Crystal, Space group, System, Functional, Result
YScO4, Cm, -, vdW-DF3-opt1, directional harmonic mean hole mass ⟨1/m_h*⟩⁻¹ 1.909 mₑ
N, Cmcm, -, rev-vdW-DF2, volume per atom 21 Å^3/atom
C15 Ir₂Sc, -, on the lattice of UIr2, PBEsol+D3(BJ), incompressibility 210 GPa
Bi₂Ba₃O₇, I4/mmm, +1% biaxial strain in the (001) plane, SCAN+rVV10, calculated energy band gap 0.0 eV
ZnPb₄SeTe₄, R3m, -, PET-MAD-S 1.6 (machine-learned potential), lowest zone-centre optic mode frequency (negative when imaginary) -31.54 cm^-1
RuGe, P6/mmm, -, PBEsol+SOC, density of electronic states g(E) within roughly 0.2 eV on either side of the Fermi level 1.266 states/eV per atom
CdAg₂GeTe₄, I-42m, -, DFT-r2SCAN, formation energy -0.2 eV/atom
CsBaI3, Cmcm, -, evGW@r²SCAN, calculated energy band gap 6.6 eV